| crystal | space group | theory | imaginary part of the dielectric constant due to interband transitions at 0.5 eV | imaginary part of the dielectric constant due to interband transitions at 0.75 eV | imaginary part of the dielectric constant due to interband transitions at 1 eV | imaginary part of the dielectric constant due to interband transitions at 1.25 eV | imaginary part of the dielectric constant due to interband transitions at 1.5 eV | imaginary part of the dielectric constant due to interband transitions at 2 eV |
|---|---|---|---|---|---|---|---|---|
| orthorhombic Zn₅Al | No. 38 | r²SCAN | 71 | 33 | 27 | 46 | 71 | 49 |